Computed values

At the r2SCAN meta-GGA level, Sr3Ag2Ga9 [Immm] shows a Drude plasma frequency of 3.42 eV, a √⟨v_F²⟩ of 6.38 ×10⁵ m/s, a bulk resistivity × electron mean free path of 28.8 ×10⁻¹⁶ Ω m², an ωp,min of 2.71 eV, a largest principal plasma frequency of 3.99 eV and a ρ × λ (best axis) of 22.4 ×10⁻¹⁶ Ω m².
At the r2SCAN meta-GGA level, Ca2AgZn4Al3 [P-4m2] shows a Drude plasma frequency of 5.98 eV, a √⟨v_F²⟩ of 7.86 ×10⁵ m/s, a bulk resistivity × electron mean free path of 11.3 ×10⁻¹⁶ Ω m², an ωp,min of 5.64 eV, a largest principal plasma frequency of 6.14 eV and a ρ × λ (best axis) of 10.3 ×10⁻¹⁶ Ω m².
At the r2SCAN meta-GGA level, Ti6NbZn [P4/mmm] shows a Drude plasma frequency of 3.65 eV, a √⟨v_F²⟩ of 2.81 ×10⁵ m/s, a bulk resistivity × electron mean free path of 11.4 ×10⁻¹⁶ Ω m², an ωp,min of 3.52 eV, a largest principal plasma frequency of 3.89 eV and a ρ × λ (best axis) of 9.92 ×10⁻¹⁶ Ω m².
According to r2SCAN meta-GGA, La3NiAu [C2/m] has a Drude plasma frequency of 2.17 eV, a √⟨v_F²⟩ of 2.63 ×10⁵ m/s, a bulk resistivity × electron mean free path of 29.9 ×10⁻¹⁶ Ω m², an ωp,min of 1.86 eV, a largest principal plasma frequency of 2.45 eV and a ρ × λ (best axis) of 23.2 ×10⁻¹⁶ Ω m².
According to r2SCAN meta-GGA, Ba7CuAu4 [Cm] has a Drude plasma frequency of 2.02 eV, a √⟨v_F²⟩ of 3.08 ×10⁵ m/s, a bulk resistivity × electron mean free path of 39.5 ×10⁻¹⁶ Ω m², an ωp,min of 1.73 eV, a largest principal plasma frequency of 2.21 eV and a ρ × λ (best axis) of 32.8 ×10⁻¹⁶ Ω m².
At the r2SCAN meta-GGA level, Mo6AlSi [Pm-3] shows a Drude plasma frequency of 5.15 eV, a √⟨v_F²⟩ of 5.62 ×10⁵ m/s and a bulk resistivity × electron mean free path of 10.7 ×10⁻¹⁶ Ω m².
At the r2SCAN meta-GGA level, YZrAs [I4/mmm] shows a Drude plasma frequency of 3.57 eV, a √⟨v_F²⟩ of 3.69 ×10⁵ m/s, a bulk resistivity × electron mean free path of 16.7 ×10⁻¹⁶ Ω m², an ωp,min of 2.31 eV, a largest principal plasma frequency of 4.05 eV and a ρ × λ (best axis) of 13.4 ×10⁻¹⁶ Ω m².
At the r²SCAN+rVV10 level, Ba2RhBi6 [P-3m1] shows a Drude plasma frequency of 3.50 eV, a √⟨v_F²⟩ of 5.76 ×10⁵ m/s, a bulk resistivity × electron mean free path of 24.7 ×10⁻¹⁶ Ω m², an ωp,min of 2.67 eV, a largest principal plasma frequency of 3.85 eV and a ρ × λ (best axis) of 21.0 ×10⁻¹⁶ Ω m².
At the r2SCAN meta-GGA level, MgPd2Te [P4/mmm] shows a Drude plasma frequency of 6.05 eV, a √⟨v_F²⟩ of 9.06 ×10⁵ m/s, a bulk resistivity × electron mean free path of 12.5 ×10⁻¹⁶ Ω m², an ωp,min of 5.59 eV, a largest principal plasma frequency of 6.88 eV and a ρ × λ (best axis) of 9.93 ×10⁻¹⁶ Ω m².
At the r2SCAN meta-GGA level, Co5In [Cmmm] shows a Drude plasma frequency of 6.42 eV, a √⟨v_F²⟩ of 4.88 ×10⁵ m/s, a bulk resistivity × electron mean free path of 8.86 ×10⁻¹⁶ Ω m², an ωp,min of 5.78 eV, a largest principal plasma frequency of 6.74 eV and a ρ × λ (best axis) of 7.74 ×10⁻¹⁶ Ω m².
According to r2SCAN meta-GGA, CaMg13 [Fm-3c] has a Drude plasma frequency of 2.94 eV, a √⟨v_F²⟩ of 4.99 ×10⁵ m/s and a bulk resistivity × electron mean free path of 31.6 ×10⁻¹⁶ Ω m².
According to r2SCAN meta-GGA, LaGa4Al [Cmcm] has a Drude plasma frequency of 5.26 eV, a √⟨v_F²⟩ of 7.48 ×10⁵ m/s, a bulk resistivity × electron mean free path of 14.3 ×10⁻¹⁶ Ω m², an ωp,min of 4.99 eV, a largest principal plasma frequency of 5.74 eV and a ρ × λ (best axis) of 12.4 ×10⁻¹⁶ Ω m².
At the r2SCAN meta-GGA level, Zr5Pd9P7 [Amm2] shows a Drude plasma frequency of 1.44 eV, a √⟨v_F²⟩ of 2.08 ×10⁵ m/s, a bulk resistivity × electron mean free path of 55.1 ×10⁻¹⁶ Ω m², an ωp,min of 1.10 eV, a largest principal plasma frequency of 1.64 eV and a ρ × λ (best axis) of 43.6 ×10⁻¹⁶ Ω m².
According to r2SCAN meta-GGA, CmAg5 [F-43m] has a Drude plasma frequency of 3.99 eV, a √⟨v_F²⟩ of 4.87 ×10⁵ m/s, a bulk resistivity × electron mean free path of 17.7 ×10⁻¹⁶ Ω m² and a spin polarization of the current of 15 %.
According to r2SCAN meta-GGA, YCuGe [P6_3/mmc] has a Drude plasma frequency of 2.65 eV, a √⟨v_F²⟩ of 3.87 ×10⁵ m/s, a bulk resistivity × electron mean free path of 34.6 ×10⁻¹⁶ Ω m², an ωp,min of 1.76 eV, a largest principal plasma frequency of 3.00 eV and a ρ × λ (best axis) of 28.1 ×10⁻¹⁶ Ω m².
At the r2SCAN meta-GGA level, ThBeSn [P6_3/mmc] shows a Drude plasma frequency of 2.80 eV, a √⟨v_F²⟩ of 6.13 ×10⁵ m/s, a bulk resistivity × electron mean free path of 39.3 ×10⁻¹⁶ Ω m², an ωp,min of 2.57 eV, a largest principal plasma frequency of 2.91 eV and a ρ × λ (best axis) of 36.4 ×10⁻¹⁶ Ω m².